Calculated properties

orthorhombic InAl$_2$As$_2$Sb [Imm2], uniaxially strained by +0.8% along [010] | PET-OMAD-S (machine-learned potential) | mean atomic volume: 26.4 Å^3/atom
monoclinic AlInN$_2$ [Cm] | PBEsol | mean atomic volume: 12.8 Å^3/atom
orthorhombic ZrTi$_2$VSi$_4$ [Pmm2], under 16 GPa pressure | PBEsol | mean atomic volume: 13.3 Å^3/atom
cubic Ba$_2$ZrSnO$_6$ [Fm$\bar{3}$m], under 1.5 GPa pressure | PBEsol | mean atomic volume: 14.2 Å^3/atom